Computed values

Ga2HfMoO8 in No. 8
functional: r2SCAN meta-GGA
unit-cell edge length a: 12.59 Å
b-axis length: 3.825 Å
unit cell dimension c: 6.597 Å
crystallographic density D_x: 5.940 g/cm^3
average nearest-neighbor distance: 1.870 Å
angle between the a and c axes of the conventional cell: 107.5 deg

Hf2Ti2P3 in R3
functional: DFT (PBE)
unit-cell edge length a: 10.84 Å
unit cell dimension c: 6.656 Å

LaMnSi in No. 129, In replacing Si (In(Si)), 12.5% In
functional: DFT (PBE)
unit-cell edge length a: 4.103 Å
unit cell dimension c: 7.592 Å
⟨d⟩ from the doped site to its 4 NNs: 2.704 Å
relative change in volume per atom: 1.904 %

Li2PbHfSe4 in No. 25, Bi replacing Pb (Bi(Pb)), 1 in 4
functional: DFT (PBEsol)
unit-cell edge length a: 3.885 Å
b-axis length: 5.443 Å
unit cell dimension c: 8.575 Å
⟨d⟩ from the doped site to its 4 NNs: 2.792 Å
relative change in volume per atom: -0.968 %

WMoP3As in No. 8
functional: DFT (PBEsol)
unit-cell edge length a: 11.29 Å
b-axis length: 3.164 Å
unit cell dimension c: 5.038 Å

ordered Si0.25Ge0.75O2 in No. 71, B replacing Ge (B(Ge)) (site 1 of 2), 11.1% B
functional: DFT (PBEsol)
unit-cell edge length a: 5.621 Å
b-axis length: 6.174 Å
unit cell dimension c: 6.216 Å
⟨d⟩ from the doped site to its 6 NNs: 1.966 Å
relative change in volume per atom: -0.377 %

Sc2In3AlN6 in No. 156, Hg replacing In (Hg(In)) (site 2 of 3), 11.1% Hg
functional: DFT (PBEsol)
unit-cell edge length a: 3.191 Å
unit cell dimension c: 15.57 Å
⟨d⟩ from the doped site to its 6 NNs: 2.413 Å
relative change in volume per atom: 0.783 %

YSc4N5 in R-3m
functional: DFT (PBEsol)
unit-cell edge length a: 3.218 Å
unit cell dimension c: 39.42 Å

ordered Hf0.25Zr0.75O2 in No. 121
functional: r2SCAN meta-GGA
unit-cell edge length a: 5.081 Å
unit cell dimension c: 10.43 Å

WIrO6 in No. 123
functional: DFT (PBE)
unit-cell edge length a: 5.387 Å
unit cell dimension c: 3.802 Å

CdHgSSe in No. 25, Bi replacing S (Bi(S)), 1 in 8
functional: DFT (PBEsol)
unit-cell edge length a: 4.295 Å
b-axis length: 4.286 Å
unit cell dimension c: 5.940 Å
⟨d⟩ from the doped site to its 4 NNs: 2.803 Å
relative change in volume per atom: 2.317 %

In6Al2N7As in No. 8, Pb replacing In (Pb(In)) (site 5 of 6), 1 in 12
functional: DFT (PBE)
unit-cell edge length a: 24.59 Å
b-axis length: 3.518 Å
unit cell dimension c: 6.183 Å
⟨d⟩ from the doped site to its 4 NNs: 2.332 Å
relative change in volume per atom: 1.513 %